We ran r²SCAN on wurtzite GaSb in P63mc (+1% biaxial strain in the (10-10) plane) and found that its elastic strain energy is 2.052 meV atom⁻¹ and its direction-averaged in-plane stress σ_ip (positive for tension) is 1.169 GPa.